First-principles data

- BaZn5 [Cmcm]: DFT (r2SCAN) orbital-resolved DOS at EF for Ba 5d (eV⁻¹ per Ba atom) 0.79, orbital-resolved DOS at EF for Zn 3d (eV⁻¹ per Zn atom) 0.006
- CoIr5 [C2/m]: DFT (r2SCAN) orbital-resolved DOS at EF for Co 3d (eV⁻¹ per Co atom) 0.84, orbital-resolved DOS at EF for Ir 5d (eV⁻¹ per Ir atom) 0.84
- Ga₄La₅Sc₄ [I4/m, No. 87]: DFT (r2SCAN) orbital-resolved DOS at EF for La 5d (eV⁻¹ per La atom) 0.97, orbital-resolved DOS at EF for La 4f (eV⁻¹ per La atom) 0.083, orbital-resolved DOS at EF for Sc 3d (eV⁻¹ per Sc atom) 0.69, orbital-resolved DOS at EF for Ga 4s (eV⁻¹ per Ga atom) 0.021, orbital-resolved DOS at EF for Ga 4p (eV⁻¹ per Ga atom) 0.32
- Ga₃GePd₄Sr₂ [P4̄m2, No. 115]: DFT (r2SCAN) orbital-resolved DOS at EF for Sr 4d (eV⁻¹ per Sr atom) 0.41, orbital-resolved DOS at EF for Pd 4d (eV⁻¹ per Pd atom) 0.25, orbital-resolved DOS at EF for Ga 4s (eV⁻¹ per Ga atom) 0.079, orbital-resolved DOS at EF for Ga 4p (eV⁻¹ per Ga atom) 0.50, orbital-resolved DOS at EF for Ge 4s (eV⁻¹ per Ge atom) 0.039, orbital-resolved DOS at EF for Ge 4p (eV⁻¹ per Ge atom) 0.60
- In₂ScZr [Cmmm, No. 65]: DFT (r2SCAN) orbital-resolved DOS at EF for Sc 3d (eV⁻¹ per Sc atom) 0.61, orbital-resolved DOS at EF for Zr 4d (eV⁻¹ per Zr atom) 0.90, orbital-resolved DOS at EF for In 5s (eV⁻¹ per In atom) 0.023, orbital-resolved DOS at EF for In 5p (eV⁻¹ per In atom) 0.17
- Mo₃Nb₃Ta₂ [Immm, No. 71]: DFT (r2SCAN) orbital-resolved DOS at EF for Ta 5d (eV⁻¹ per Ta atom) 0.83, orbital-resolved DOS at EF for Nb 4d (eV⁻¹ per Nb atom) 0.51, orbital-resolved DOS at EF for Mo 4d (eV⁻¹ per Mo atom) 0.60
- ScCoSn [P4/nmm]: DFT (r2SCAN) orbital-resolved DOS at EF for Sc 3d (eV⁻¹ per Sc atom) 0.54, orbital-resolved DOS at EF for Co 3d (eV⁻¹ per Co atom) 0.57, orbital-resolved DOS at EF for Sn 5s (eV⁻¹ per Sn atom) 0.009, orbital-resolved DOS at EF for Sn 5p (eV⁻¹ per Sn atom) 0.32
- BaPdIn3 [Cmcm]: DFT (r2SCAN) orbital-resolved DOS at EF for Ba 5d (eV⁻¹ per Ba atom) 0.40, orbital-resolved DOS at EF for Pd 4d (eV⁻¹ per Pd atom) 0.18, orbital-resolved DOS at EF for In 5s (eV⁻¹ per In atom) 0.052, orbital-resolved DOS at EF for In 5p (eV⁻¹ per In atom) 0.32
- CCoNiY₂ [P4/mmm, No. 123]: DFT (r2SCAN) orbital-resolved DOS at EF for Y 4d (eV⁻¹ per Y atom) 0.31, orbital-resolved DOS at EF for Co 3d (eV⁻¹ per Co atom) 0.41, orbital-resolved DOS at EF for Ni 3d (eV⁻¹ per Ni atom) 0.53, orbital-resolved DOS at EF for C 2p (eV⁻¹ per C atom) 0.069
- Al₄Ba₂GaSi₃ [P4̄m2, No. 115]: DFT (r2SCAN) orbital-resolved DOS at EF for Ba 5d (eV⁻¹ per Ba atom) 0.33, orbital-resolved DOS at EF for Ga 4s (eV⁻¹ per Ga atom) 0.084, orbital-resolved DOS at EF for Ga 4p (eV⁻¹ per Ga atom) 0.28, orbital-resolved DOS at EF for Al 3p (eV⁻¹ per Al atom) 0.24, orbital-resolved DOS at EF for Si 3p (eV⁻¹ per Si atom) 0.17
- MnMoNbW [F4̄3m, No. 216]: DFT (r2SCAN) orbital-resolved DOS at EF for Nb 4d (eV⁻¹ per Nb atom) 0.24, orbital-resolved DOS at EF for W 5d (eV⁻¹ per W atom) 0.18, orbital-resolved DOS at EF for Mo 4d (eV⁻¹ per Mo atom) 0.28, orbital-resolved DOS at EF for Mn 3d (eV⁻¹ per Mn atom) 0.30
- BaPd3Si2 [C2/m]: DFT (r2SCAN) orbital-resolved DOS at EF for Ba 5d (eV⁻¹ per Ba atom) 0.51, orbital-resolved DOS at EF for Pd 4d (eV⁻¹ per Pd atom) 0.26, orbital-resolved DOS at EF for Si 3p (eV⁻¹ per Si atom) 0.45
- Br₈RbTi₂ [P1̄, No. 2]: r²SCAN+U+rVV10 orbital-resolved DOS at EF for Ti 3d (eV⁻¹ per Ti atom) 3.49, orbital-resolved DOS at EF for Br 4p (eV⁻¹ per Br atom) 0.30
- RuSiV [Ima2, No. 46]: DFT (r2SCAN) orbital-resolved DOS at EF for V 3d (eV⁻¹ per V atom) 0.97, orbital-resolved DOS at EF for Ru 4d (eV⁻¹ per Ru atom) 0.53, orbital-resolved DOS at EF for Si 3p (eV⁻¹ per Si atom) 0.098
- Co₂In₃La₃ [P6̄2m, No. 189]: DFT (r2SCAN) orbital-resolved DOS at EF for La 5d (eV⁻¹ per La atom) 0.50, orbital-resolved DOS at EF for La 4f (eV⁻¹ per La atom) 0.069, orbital-resolved DOS at EF for Co 3d (eV⁻¹ per Co atom) 0.30, orbital-resolved DOS at EF for In 5s (eV⁻¹ per In atom) 0.019, orbital-resolved DOS at EF for In 5p (eV⁻¹ per In atom) 0.44
- Ta4InSiC2 [P-6m2]: DFT (r2SCAN) orbital-resolved DOS at EF for Ta 5d (eV⁻¹ per Ta atom) 0.51, orbital-resolved DOS at EF for In 5s (eV⁻¹ per In atom) 0.017, orbital-resolved DOS at EF for In 5p (eV⁻¹ per In atom) 0.10, orbital-resolved DOS at EF for Si 3p (eV⁻¹ per Si atom) 0.31, orbital-resolved DOS at EF for C 2p (eV⁻¹ per C atom) 0.069
- In₅Pt [I4/mcm, No. 140]: DFT (r2SCAN) orbital-resolved DOS at EF for Pt 5d (eV⁻¹ per Pt atom) 0.12, orbital-resolved DOS at EF for In 5s (eV⁻¹ per In atom) 0.058, orbital-resolved DOS at EF for In 5p (eV⁻¹ per In atom) 0.13
- CoIrLa₄ [Cmmm, No. 65]: DFT (r2SCAN) orbital-resolved DOS at EF for La 5d (eV⁻¹ per La atom) 0.77, orbital-resolved DOS at EF for La 4f (eV⁻¹ per La atom) 0.072, orbital-resolved DOS at EF for Co 3d (eV⁻¹ per Co atom) 0.22, orbital-resolved DOS at EF for Ir 5d (eV⁻¹ per Ir atom) 0.13
- TaTe3 [P21/m]: r²SCAN+rVV10 orbital-resolved DOS at EF for Ta 5d (eV⁻¹ per Ta atom) 0.30, orbital-resolved DOS at EF for Te 5s (eV⁻¹ per Te atom) 0.007, orbital-resolved DOS at EF for Te 5p (eV⁻¹ per Te atom) 0.17
- AsOY [Imm2, No. 44]: DFT (r2SCAN) orbital-resolved DOS at EF for Y 4d (eV⁻¹ per Y atom) 0.045, orbital-resolved DOS at EF for As 4s (eV⁻¹ per As atom) 0.031, orbital-resolved DOS at EF for As 4p (eV⁻¹ per As atom) 0.27, orbital-resolved DOS at EF for O 2p (eV⁻¹ per O atom) 0.011
- In₆La₁₁Si₄ [I4/mmm, No. 139]: DFT (r2SCAN) orbital-resolved DOS at EF for La 5d (eV⁻¹ per La atom) 0.71, orbital-resolved DOS at EF for La 4f (eV⁻¹ per La atom) 0.066, orbital-resolved DOS at EF for In 5s (eV⁻¹ per In atom) 0.029, orbital-resolved DOS at EF for In 5p (eV⁻¹ per In atom) 0.60, orbital-resolved DOS at EF for Si 3p (eV⁻¹ per Si atom) 0.22
- As₂MnPd₇ [I4/mmm, No. 139]: DFT (r2SCAN) orbital-resolved DOS at EF for Mn 3d (eV⁻¹ per Mn atom) 0.14, orbital-resolved DOS at EF for Pd 4d (eV⁻¹ per Pd atom) 0.25, orbital-resolved DOS at EF for As 4s (eV⁻¹ per As atom) 0.054, orbital-resolved DOS at EF for As 4p (eV⁻¹ per As atom) 0.46
- Au₂La₆Zn [Immm, No. 71]: DFT (r2SCAN) orbital-resolved DOS at EF for La 5d (eV⁻¹ per La atom) 1.34, orbital-resolved DOS at EF for La 4f (eV⁻¹ per La atom) 0.15, orbital-resolved DOS at EF for Au 5d (eV⁻¹ per Au atom) 0.091, orbital-resolved DOS at EF for Zn 3d (eV⁻¹ per Zn atom) 0.019
- Ca₂Cu₃Ge₄Zn [P4̄m2, No. 115]: DFT (r2SCAN) orbital-resolved DOS at EF for Ca 3d (eV⁻¹ per Ca atom) 0.22, orbital-resolved DOS at EF for Cu 3d (eV⁻¹ per Cu atom) 0.14, orbital-resolved DOS at EF for Zn 3d (eV⁻¹ per Zn atom) 0.018, orbital-resolved DOS at EF for Ge 4s (eV⁻¹ per Ge atom) 0.050, orbital-resolved DOS at EF for Ge 4p (eV⁻¹ per Ge atom) 0.47